| compound | case | method | remark | energy of the transition state relative to the gas-phase reactant [eV] |
|---|---|---|---|---|
| the reaction HCHO* → HCO* + H* on Ru(0001) precovered with 5.9 C2H5 per nm² | 1.02 nm² cell | optB88-vdW//rev-vdW-DF2 | the same calculation in rev-vdW-DF2 missed its lab check on clean surfaces' barriers; any barrier to entering the layer is left out | -0.62 |